{"formula": "OsKGe₂", "sg": "R3̄m, #166", "xc": "r2SCAN+rVV10", "ρ_calc [g/cm³]": 6.79, "energy of cohesion [eV per atom]": 4.29, "density of states at the Fermi energy [per eV per atom]": 0.30}
{"formula": "Cu₂CaSi₂", "sg": "I4/mmm, #139", "case": "nonmagnetic calculation", "xc": "r2SCAN meta-GGA", "ρ_calc [g/cm³]": 4.62, "energy of cohesion [eV per atom]": 4.27, "density of states at the Fermi energy [per eV per atom]": 0.288}
{"formula": "AlCuNbH", "sg": "P4/nmm, #129", "xc": "r2SCAN meta-GGA", "ρ_calc [g/cm³]": 6.66, "energy of cohesion [eV per atom]": 4.32, "density of states at the Fermi energy [per eV per atom]": 0.10}
{"formula": "GdMg2Rh5B2", "sg": "Cmmm", "xc": "r2SCAN meta-GGA", "ρ_calc [g/cm³]": 8.92, "energy above the lowest-energy combination of other phases [meV per atom]": -12, "energy of cohesion [eV per atom]": 5.39, "density of states at the Fermi energy [per eV per atom]": 0.30}